Simulation summary

formula; symmetry; case; method; remark; result
isolated neutral Cu–Ir atom pair; -; lowest electronic state found, unrestricted calculation; scalar-relativistic r2SCAN; -; "total spin squared ⟨S²⟩ at an interatomic distance of 0.35 Å 0.00; total spin squared ⟨S²⟩ at an interatomic distance of 0.4 Å 0.00; total spin squared ⟨S²⟩ at an interatomic distance of 0.45 Å 0.00; total spin squared ⟨S²⟩ at an interatomic distance of 0.5 Å 0.00; total spin squared ⟨S²⟩ at an interatomic distance of 0.6 Å 0.00; total spin squared ⟨S²⟩ at an interatomic distance of 0.7 Å 0.00"
clean Co(0001); -; ordered monolayer of the phosphonic acid C2H7O3P (R-PO(OH)2 → RPO3H* + ½ H2, R = ethyl), molecular coverage 3.81 nm⁻², 1 per periodic cell; rev-vdW-DF2; this kind of calculation missed its lab check; ML thickness (top atom of uncoated substrate to top atom of film, leaving out H) 4.6 Å
isolated neutral O–Mg atom pair; -; lowest-energy state found, with respect to the isolated atoms; scalar-relativistic Hartree-Fock; not checked against measurements; "interaction energy ΔE_int at 0.3 Å 1026.5 eV; interaction energy ΔE_int at 0.35 Å 709.7 eV; interaction energy ΔE_int at 0.4 Å 499.2 eV; interaction energy ΔE_int at 0.45 Å 357.8 eV; interaction energy ΔE_int at 0.5 Å 261.4 eV; interaction energy ΔE_int at 0.6 Å 147.9 eV"
clean Mo(110); -; "MoCl5 adsorbed on a full inhibitor layer of acetic acid (bound by AcOH → C2H3O* + O* + ½ H2; 3.9 per nm²), less one molecule per cell,, lateral cell area: 1.54 nm²"; transition-state theory on optB88-vdW//r2SCAN+rVV10; "not checked against measurements; with estimated vibrations"; "Arrhenius activation energy of molecular desorption at 400 °C 3.13 eV; log10 k_des (k_des in s⁻¹) for desorption of the intact molecule at 250 °C -12.2; log10 k_des (k_des in s⁻¹) for desorption of the intact molecule at 400 °C -5.4; log10 k_des (k_des in s⁻¹) for desorption of the intact molecule at 550 °C -1.1"
GaN(0001) with NH3 on one quarter of the topmost Ga atoms and NH2 on all the others; -; "band of the Ga-N stretch of NH2 bonded to Ga (mixed with the torsion of NH2 bonded to Ga; motion of the slab's own bonds; 10 modes per cell), lateral cell size 1.0 nm²"; DFT (PBEsol); "not checked against measurements; the slab has an unscreened polarization field"; absolute IR intensity A per cell (E-field perpendicular to the surface) 59 km/mol
clean RuAl(110); -; "C atom (bonded to O and Ru, and to 2 Ru and Al of the surface; one of 3 alike) of intact adsorbed tricarbonyl(1,3-cyclohexadiene)ruthenium, adsorption density 1.00 nm⁻²"; r2SCAN ΔSCF on r2SCAN+rVV10 geometries; not checked against measurements; "core-level C 1s binding-energy shift (relative to C bonded to O and Ru in gaseous Ru(chd)(CO)3, after adding the adsorbate-free surface's work function) -2.87 eV; initial-state part of the C 1s shift (relative to C bonded to O and Ru in gaseous Ru(chd)(CO)3, after adding the adsorbate-free surface's work function) 0.25 eV; final-state (screening) part of the C 1s shift (relative to C bonded to O and Ru in gaseous Ru(chd)(CO)3, after adding the adsorbate-free surface's work function) -3.12 eV"
TiSi2; Fddd; H trapped at a vacancy of Ti, H next to 2 Si and 1 Ti, including the vacancy's formation, H taken from H2 gas, removed Ti referred to the pure element; RPBE on rescaled r2SCAN geometries; not checked against measurements; "heat of solution without zero-point correction 4.25 eV; zero-point-corrected dissolution energy (zero-point term from r²SCAN) 4.29 eV"
H3PO4-assisted Si(NH2)(OH)2-N(SiH3)2 + H2O reaction (aqueous Si–N cleavage, silicon nitride cluster model); -; 3 additional explicit water molecules, 1 M etchant, associative mechanism; PBE0-D3(BJ)/SMD//B3LYP-D4; "this method missed its lab check; in ωB97M-V/SMD it lies below a neighboring minimum, so is no barrier from that side"; G(TS2) − G(separated reactants) for H transfer at 25 °C -0.3 kJ mol⁻¹
In-Ga-O in the amorphous phase (In:Ga at. ratio 1:2); -; "O atom (bonded to 2 In and 1 Ga; 3.72 Å from the defect) at interstitial H (charge +1; as a hydroxyl; nearest metals Ga at 2.5 Å, In at 2.6 Å, In at 2.6 Å, In at 2.9 Å and In at 2.9 Å)"; HSE06 on r2SCAN geometries; "such values missed their lab check; a learned potential made the glass; includes a lasting rearrangement of the glass"; nuclear quadrupole coupling constant C_Q of ¹⁷O 4.29 MHz
aqueous [TiF2(H2O)4]²⁺ ion; -; singlet octahedral complex; ωB97M-V/SMD//B3LYP-D4 with no outer waters; -; "energy of the highest occupied molecular orbital -13.414 eV; lowest virtual orbital energy ε_L (possibly a diffuse state) -1.724 eV; ΔG_solv (implicit solvent) -1033.2 kJ mol⁻¹; dipole moment about the center of mass 14.34 D"
dissociation of Al(CH3CH(CH3)O)I2* into Al(CH3CH(CH3)O)I* and I* on Al-terminated γ-TiAl(110); -; -; rev-vdW-DF2; "this method missed its lab check; the top lies below the separated reactants or products"; "E_a from the adsorbed reactant 0.10 eV; TS energy vs. gas-phase reactant -2.73 eV"
clean NiAl(110); -; S atom (bonded to 2 O, and to Ni of the surface) of intact adsorbed SO2, adsorption density 1.08 nm⁻²; r2SCAN+rVV10; -; "shortest S–O bond 1.58 Å; longest S–O bond 1.65 Å; adsorbate–substrate bond distance d(S–Ni) 2.15 Å; height h above the top non-H atom of the adsorbate-free slab 1.8 Å"